amorphous In-Ga-Zn-O (In:Ga:Zn = 1:1:2), O atom (bonded to 1 Ga and 2 Zn; 3.88 Å from the defect) at an O vacancy (charge +2; the missing O was bonded to 2 In and 2 Zn; nearest metals Zn at 2.0 Å, In at 2.4 Å, In at 2.4 Å, Zn at 3.0 Å and Ga at 3.4 Å) | r2SCAN meta-GGA (remark: such values missed their lab check; a learned potential made the glass; includes a lasting rearrangement of the glass) | oxygen-17 quadrupolar coupling C_Q: 4.78 MHz | EFG asymmetry parameter η: 0.35
Si(111) with one H on each top Si atom, etch step (*Si)GeI3 + I2(g) → *SiI + GeI4(g) (I2 breaking the last Ge-Si back bond), 1.15 nm² surface cell | RPBE//r2SCAN+rVV10 (remark: not checked against measurements) | net reaction energy including product desorption, relative to the separated reactants: -1.56 eV